Calculated properties

Compound; System; Theory; Mean Born dynamical charge of Ti [e]; Mean Born dynamical charge of Zr [e]; Mean Born dynamical charge of O [e]
Ti-doped monoclinic ZrO2 (P21/c) with 6.25% of cation sites substituted; in-plane cell vectors of the polar phase's (111) plane scaled by +1% biaxial strain, own orientation of lowest energy, one special quasi-random Zr30Ti2O64 cell; r2SCAN+rVV10; 5.23; 5.35; -2.67